Simulation summary

Formula, System, Functional, Quadrupole coupling eQVzz/h of ⁶⁹Ga [MHz], Net spin on the atom (in its Voronoi cell) [electrons]
wurtzite gallium(III) nitride, "Ni_Ga, charge 0, spin 3/2, about C3v symmetry, nucleus: Ga with 4 N at 1.94 to 1.95 Å, 3.18 Å from the atom with the most spin, mean of 6 alike", PBEsol on HSE06 geometries, -1.85, 0.008